DFT results

KCaBrI2 (space group P21/m), (1 0 0) surface plane, 17.5 Å film; BLYP (remark: doubtful: it includes the strain energy of another functional's geometry); surface formation energy 0.05 J/m^2
NiTe (space group R3m), (11-20) surface, 15.5 Å film; optB88-vdW (remark: doubtful: it includes the strain energy of another functional's geometry); surface formation energy 0.68 J/m^2
VRh (space group Cmmm), (100) surface, 14.4 Å film; r2SCAN+SOC; surface formation energy 3.12 J/m^2
LaTaO4 (space group I41/a), (001) surface, 11.5 Å film; r2SCAN; surface formation energy 0.84 J/m^2
ZrTiSn intermetallic (space group I4/mmm), (1 0 0) surface plane, 4.0 Å film; PET-OMat-S (machine-learned potential); surface formation energy 1.61 J/m^2
tetragonal TlS (space group I4/mcm), (1 0 0) surface plane, 11.5 Å film; r2SCAN; surface formation energy 0.21 J/m^2
IrCo intermetallic (space group P-6m2), (11-20) surface plane, 6.6 Å film; PBEsol; surface formation energy 3.16 J/m^2
Mn2AuN (manganese gold nitride) (space group R-3m), (11-20) surface plane, 4.3 Å film; PBEsol (remark: doubtful); surface formation energy 1.80 J/m^2
TaWMo4Al2 intermetallic (space group R-3m), (11-20) surface plane, 8.9 Å film; r2SCAN; surface formation energy 2.45 J/m^2
LaTeO4F (space group C2/m), (1 1 0) surface plane, 11.8 Å film; SevenNet-0 (machine-learned potential); surface formation energy 0.36 J/m^2
Zr2Ge (space group I4/mcm), (101) surface, 4.2 Å film; PET-MAD-S 1.6 (machine-learned potential); surface formation energy 1.80 J/m^2
Ti2NbCN2 (space group I4/mmm), (001) surface, 12.8 Å film; r2SCAN+D3(BJ)-ATM; surface formation energy 1.68 J/m^2
Ti5In4 intermetallic (space group I4/mmm), (1 1 0) surface plane, 7.1 Å film; PBEsol; surface formation energy 1.84 J/m^2
SrMg2Zn2 intermetallic (space group I4/mmm), (1 0 0) surface plane, 8.8 Å film; r2SCAN; surface formation energy 0.81 J/m^2
NaSnF2Br (space group P21/m), (0 1 0) surface plane, 8.1 Å film; HSE06 (remark: doubtful: it includes the strain energy of another functional's geometry); surface formation energy 0.15 J/m^2
Mn (space group Pm-3n), (1 1 1) surface plane, 5.4 Å film; SevenNet-l3i5 (machine-learned potential); surface formation energy 2.81 J/m^2
YbNi2B2C (space group I4/mmm), (1 0 0) surface plane, 3.5 Å film; MS0 (remark: doubtful: it includes the strain energy of another functional's geometry); surface formation energy 2.04 J/m^2
Au6Sn2Bi intermetallic (space group C2/c), (0 0 1) surface plane, 3.5 Å film; HSE06 (remark: doubtful: it includes the strain energy of another functional's geometry); surface formation energy 0.60 J/m^2
TaRh3 (space group R-3m), (0001) surface, 4.4 Å film; PBEsol; surface formation energy 2.59 J/m^2
LaAlSi2 (lanthanum aluminum silicide) (space group P-3m1), (11-20) surface plane, 10.4 Å film; r2SCAN+SOC (remark: doubtful: it includes the strain energy of another functional's geometry); surface formation energy 0.96 J/m^2
SnGe4Se2Te3 (space group R3m), (11-20) surface, 6.2 Å film; r2SCAN (remark: doubtful: the cell's symmetry or starting geometry may have kept it from a lower structure); surface formation energy 0.32 J/m^2
SrAu2AgZn2 intermetallic (space group P-3m1), (10-10) surface plane, 3.9 Å film; r2SCAN+SOC (remark: doubtful: it includes the strain energy of another functional's geometry); surface formation energy 1.04 J/m^2
Y3PtGa3Sn2 intermetallic (space group P-62m), (10-10) surface plane, 6.3 Å film; r2SCAN; surface formation energy 0.84 J/m^2
Co3CuAl4 (space group P4/mmm), (110) surface, 6.0 Å film; r2SCAN+rVV10; surface formation energy 2.40 J/m^2